Computed values

[HSEsol] YTa2O5N [#7]: mean atomic volume = 11.9 A^3/atom
[r2SCAN, Reuss's bound at 300 K] YTa3N6 [P21/m]: Reuss bulk modulus K_R at 300 K (r2SCAN) = 244.1 GPa
[r2SCAN+rVV10] Ag3TaSe2S2 [#31], (010) surface plane: valence band maximum below the vacuum level = 6.07 eV
[r²SCAN] SrGeSi4 [P-3m1]: net spin moment = 0.00 Bohr magnetons per atom